| Formula | System | Theory | Energy of the highest occupied state of the initial slab, referenced to vacuum [eV] | Lowest unoccupied level of the slab relative to the vacuum level before reaction [eV] | Transition-state shift in the cell's outward dipole moment, referenced to the surface before the step [e Å] |
|---|---|---|---|---|---|
| α-cristobalite SiO₂ cut along the (101) plane and hydroxylated to 4.9 Q³ Si–OH groups per nm² | etch step (*O)2ZrF2 + HCl(g) → (*O)ZrClF2···*OH (HCl adding across the Zr-O back bond; once the site has reacted with 1 HF; Zr in place of the reacting Si atom; the site also has a dative bond to *OH), 1.63 nm² cell | r²SCAN+rVV10 | -8.29 | -2.11 | -0.05 |